Simulation summary

* H(ads) on the Al-terminated (100) face of NiAl, 1.5 H atoms/nm², most stable site: rev-vdW-DF2 (remark: this method missed its lab check on pure metals; the clean slab may be magnetic) Ead of H with μ_H = ½ E(H₂) (gas-phase molecule, Ead < 0 exothermic) -0.52 eV
* clean InAs(110), reaction InCH3(g) → InCH3* (adsorption of a growth species), 1.57 nm² cell: RPBE//r2SCAN+rVV10 (remark: not checked against measurements) energy of adsorption (negative when energetically favourable) -1.00 eV
* B* on Nb(110), 1.6 B atoms/nm², most stable site: RPBE on rescaled rev-vdW-DF2 geometries (remark: the same calculation in rev-vdW-DF2 missed its lab check on pure metals) adsorption energy of B relative to gas-phase BH₃ − 3/2 H₂ (negative = exothermic) -0.73 eV
* atomic F on the Mo/Si-terminated tetragonal MoSi2(110) surface, 1.9 F atoms/nm², most stable site: RPBE on rescaled rev-vdW-DF2 geometries (remark: the same calculation in rev-vdW-DF2 missed its lab check on pure metals) energy of HF(g) → adsorbed F + ½ H₂(g), negative if exothermic -0.81 eV
* atomic N on the Si/Ti-terminated C54-TiSi2(131) surface, axes a < b < c, 1.4 N atoms/nm², most stable site: BEEF-vdW on rescaled rev-vdW-DF2 geometries (remark: the same calculation in rev-vdW-DF2 missed its lab check on pure metals) adsorption energy of N relative to gas-phase NH₃ − 3/2 H₂ (negative = exothermic) -0.65 eV
* clean InP(111)A-2×2, reaction InCl(g) → InCl* (adsorption of a growth species), 1.80 nm² cell: rev-vdW-DF2//r2SCAN+rVV10 (remark: not checked against measurements) energy of adsorption (negative when energetically favourable) -0.77 eV
* S* on Ti(0001), 1.9 S atoms/nm², most stable site: BEEF-vdW on rescaled rev-vdW-DF2 geometries (remark: the same calculation in rev-vdW-DF2 missed its lab check on pure metals; magnetic, but relaxed without spin) energy of adsorption per S atom from H₂S gas with release of H₂ gas (negative for an exothermic process) -3.32 eV
* S* on Cu(100), 1.7 S atoms/nm², most stable site: RPBE on rescaled rev-vdW-DF2 geometries (remark: the same calculation in rev-vdW-DF2 missed its lab check on pure metals) energy of adsorption per S atom from H₂S gas with release of H₂ gas (negative for an exothermic process) -1.36 eV
* Cl* on Rh(111), 1.8 Cl atoms/nm², most stable site: r2SCAN+rVV10 on rescaled rev-vdW-DF2 geometries (remark: the same calculation in rev-vdW-DF2 missed its lab check on pure metals; the slab may have a lower magnetic state) energy of HCl(g) → adsorbed Cl + ½ H₂(g), negative if exothermic -1.48 eV
* one O2 molecule on free-standing pristine monolayer InSe: HSE06-D3(BJ) on r2SCAN+rVV10 geometries (remark: r2SCAN+rVV10 missed its lab check on the few such cases measured; the molecule can also react with the sheet) adsorption energy E_ads in the physisorbed state (negative when bound) -0.100 eV
* C adatoms on the stepped Ru(101̄5) surface, 1.0 C atoms/nm², most stable site: BEEF-vdW on rescaled rev-vdW-DF2 geometries (remark: the same calculation in rev-vdW-DF2 missed its lab check on pure metals) E_ads = E(slab + C) − E(slab) − [E(CH₄, gas) − 2 E(H₂, gas)] 1.20 eV